{"compound": "Fr4OCl2", "space_group": "I4/mmm", "system": "(1 0 0) surface plane, film 11.6 angstroms in thickness", "method": "r²SCAN+D4", "specific surface energy [J/m^2]": 0.1}
{"compound": "Pd3Ge (palladium germanide)", "space_group": "Pnma", "system": "(0 1 0) surface plane, film 3.9 angstroms in thickness", "method": "PET-OMat-S (machine-learned potential)", "specific surface energy [J/m^2]": 1.4}
{"compound": "FeCo2B (iron cobalt boride)", "space_group": "Pnma", "system": "(0 1 0) surface plane, film 13.0 angstroms in thickness", "method": "MACE-MPA-0 (machine-learned potential)", "specific surface energy [J/m^2]": 2.9}
{"compound": "Zr2MoRh intermetallic", "space_group": "Fm-3m", "system": "(1 1 0) surface plane, film 9.2 angstroms in thickness", "method": "r²SCAN+rVV10", "remark": "doubtful: it includes the strain energy of another functional's geometry", "specific surface energy [J/m^2]": 2.4}
{"compound": "Hf4C2AsS", "space_group": "P-6m2", "system": "(11-20) surface, 6.7 Å film", "method": "GGA-PBEsol", "specific surface energy [J/m^2]": 2.5}
{"compound": "PbTe2", "space_group": "Pa-3", "system": "(001) surface, 11.4 Å film", "method": "r²SCAN+rVV10", "specific surface energy [J/m^2]": 0.3}
{"compound": "RaCa2Sb2 (radium calcium antimonide)", "space_group": "P-3m1", "system": "(11-20) surface plane, film 10.3 angstroms in thickness", "method": "HSE", "specific surface energy [J/m^2]": 0.6}
{"compound": "half-Heusler TiRhSb", "space_group": "F-43m", "system": "(1 1 0) surface plane, film 10.7 angstroms in thickness", "method": "PET-MAD-S 1.6 (machine-learned potential)", "specific surface energy [J/m^2]": 1.8}